Computed values

Crystal	Case	Theory	Remark	Result
As on Ga's site with added H near the interface of Al2O3 on cation-terminated In0.5Ga0.5As(001)	0.6 Å into the In0.5Ga0.5As from interface 1, the upper cation-terminated (001) face of In0.5Ga0.5As against Al2O3	TASK	one site in one model; one charge is only metastable; the passivant doesn't stay bonded at the defect; the same calculation in HSE06 missed its lab check	transition level above valence band of In0.5Ga0.5As (0/-1) 0.94 eV
single arsenic vacancy near the interface of fully strained In$_{0.5}$Ga$_{0.5}$As on (001)-oriented InP	in the In$_{0.5}$Ga$_{0.5}$As, 0.8 Å away from interface 1, site bonded to 1 gallium and 3 indium atoms	HISS	one site in one model; a metastable level in HSE06; the same calculation in HSE06 missed its lab check	transition level above valence band of In0.5Ga0.5As (+3/+2) 0.13 eV